gas-phase formation of CH3Si(CH3)2PH2 and H2 from SiH(CH3)3 and PH3 by protonolysis by r²SCAN-D4//ωB97X-D3(BJ) (remark: the same calculation in ωB97M-V missed its lab check on activation energies) => enthalpic barrier at 298 K from infinitely separated reactants along the singlet reaction path 224.7 kJ mol⁻¹
gas-phase formation of RhBrCl2 and HCl from RhCl3 and HBr by protonolysis by PW6B95-D3(BJ)//ωB97X-D3(BJ) (remark: the same calculation in ωB97M-V missed its lab check on activation energies; a ground state's spin is unsure) => enthalpic barrier at 298 K from infinitely separated reactants along the singlet reaction path -25.8 kJ mol⁻¹